Computed values

r²SCAN predicts that O trapped at a vacancy in Mo (Im-3m) (vacancies in equilibrium, under 1 bar each of H2O and H2, if no compound forms) (remark: not checked against measurements) has a common logarithm of the equilibrium O-to-host atom ratio in solid solution at 100 °C of -34.2, a common logarithm of the equilibrium O-to-host atom ratio in solid solution at 400 °C of -19.5 and a common logarithm of the equilibrium O-to-host atom ratio in solid solution at 800 °C of -12.5.
PBEsol on rescaled r²SCAN geometries gives O<sub>i</sub> in tungsten (No. 223) (1 bar O<sub>2</sub> atmosphere, in the absence of compound formation) (remark: the same calculation in r2SCAN missed its lab check on heats of solution) a common logarithm of the equilibrium O-to-host atom ratio in solid solution at 800 °C of -2.3.
RPBE on rescaled r²SCAN geometries predicts that O bound to a monovacancy in rhodium (No. 225) (vacancies in thermal equilibrium, O<sub>2</sub> partial pressure of 1 bar, neglecting compound formation) (remark: not checked against measurements) has a common logarithm of the equilibrium O-to-host atom ratio in solid solution at 100 °C of -26.0, a common logarithm of the equilibrium O-to-host atom ratio in solid solution at 400 °C of -16.1 and a common logarithm of the equilibrium O-to-host atom ratio in solid solution at 800 °C of -11.4.
RPBE on rescaled r²SCAN geometries gives O<sub>i</sub> in trimolybdenum silicide (No. 223) (H<sub>2</sub>O and H<sub>2</sub> partial pressures of 1 bar each, compound formation neglected) (remark: not checked against measurements) a common logarithm of the equilibrium O-to-host atom ratio in solid solution at 100 °C of -44.7, a common logarithm of the equilibrium O-to-host atom ratio in solid solution at 400 °C of -25.6 and a common logarithm of the equilibrium O-to-host atom ratio in solid solution at 800 °C of -16.6.
RPBE on rescaled r²SCAN geometries predicts that O trapped at a vacancy in Ag (Fm-3m) (vacancies in equilibrium, under 1 bar of O2, if no compound forms) (remark: not checked against measurements) has a common logarithm of the equilibrium O-to-host atom ratio in solid solution at 100 °C of -13.7, a common logarithm of the equilibrium O-to-host atom ratio in solid solution at 400 °C of -8.9 and a common logarithm of the equilibrium O-to-host atom ratio in solid solution at 800 °C of -6.6.
r²SCAN+rVV10 on rescaled r²SCAN geometries gives O<sub>i</sub> in vanadium (No. 229) (1 bar O<sub>2</sub> atmosphere, in the absence of compound formation) (remark: the same calculation in r2SCAN missed its lab check on heats of solution; run without spin, though r2SCAN would give the crystal moments; beyond the dilute limit, so only a formal value) a common logarithm of the equilibrium O-to-host atom ratio in solid solution at 100 °C of 61.8, a common logarithm of the equilibrium O-to-host atom ratio in solid solution at 400 °C of 32.3 and a common logarithm of the equilibrium O-to-host atom ratio in solid solution at 800 °C of 18.7.
RPBE on rescaled r²SCAN geometries predicts that O<sub>i</sub> in iridium monosilicide (No. 62) (1 bar O<sub>2</sub> atmosphere, in the absence of compound formation) (remark: not checked against measurements) has a common logarithm of the equilibrium O-to-host atom ratio in solid solution at 100 °C of -12.2, a common logarithm of the equilibrium O-to-host atom ratio in solid solution at 400 °C of -8.8 and a common logarithm of the equilibrium O-to-host atom ratio in solid solution at 800 °C of -7.2.
RPBE on rescaled r²SCAN geometries gives O<sub>i</sub> in palladium (No. 225) (H<sub>2</sub>O and H<sub>2</sub> partial pressures of 1 bar each, compound formation neglected) (remark: the same calculation in r2SCAN missed its lab check on heats of solution; run without spin, though r2SCAN would give the crystal moments) a common logarithm of the equilibrium O-to-host atom ratio in solid solution at 100 °C of -44.4, a common logarithm of the equilibrium O-to-host atom ratio in solid solution at 400 °C of -25.5 and a common logarithm of the equilibrium O-to-host atom ratio in solid solution at 800 °C of -16.6.
RPBE on rescaled r²SCAN geometries gives O<sub>i</sub> in iridium (No. 225) (H<sub>2</sub>O and H<sub>2</sub> partial pressures of 1 bar each, compound formation neglected) (remark: the same calculation in r2SCAN missed its lab check on heats of solution) a common logarithm of the equilibrium O-to-host atom ratio in solid solution at 100 °C of -67.1, a common logarithm of the equilibrium O-to-host atom ratio in solid solution at 400 °C of -38.2 and a common logarithm of the equilibrium O-to-host atom ratio in solid solution at 800 °C of -24.7.